First-principles data

- Ir₇Hf₄Si₆ in Im-3m: r²SCAN atomic volume 15.2 Å³/atom
- Ru₄YAs₁₂ in Im-3: r²SCAN atomic volume 18.2 Å³/atom
- Ti₁₃Si₃ in Pmm2: r²SCAN atomic volume 16.0 Å³/atom
- NiTbSb₂ in P4/nmm: r²SCAN atomic volume 22.2 Å³/atom
- BiNbTi₂ in P4/mmm: r²SCAN atomic volume 18.9 Å³/atom
- RbNa2UCl6 in R3: r2SCAN+U atomic volume 29.9 Å³/atom
- Ca2ZnO2Br2 in I4/mmm: r2SCAN+rVV10 atomic volume 18.4 Å³/atom
- Ga₃NiNb₂ in P6₃/mmc: r²SCAN atomic volume 14.5 Å³/atom